formula	case	theory	remark	aluminum-27 nuclear quadrupole coupling eQV_zz/h [MHz]	site spin magnetisation (Voronoi-cell integration) [electrons]
alpha-Al2O3	N_O-C_O, charge +1, spin 1, about C1 symmetry, nucleus: Al with 5 O at 1.85 to 2.02 Å and 1 N at 2.05 Å, 2.71 Å from the atom with the most spin	DD-PBE0 on HSE06 geometries	the ground state is unsure	4.39	0.023
2H-AlN	N_i, charge 0, spin 1/2, about Cs symmetry, nucleus: Al with 4 N at 1.84 to 1.87 Å, 1.84 Å from the atom with the most spin	r2SCAN on HSE06 geometries	-	5.18	0.007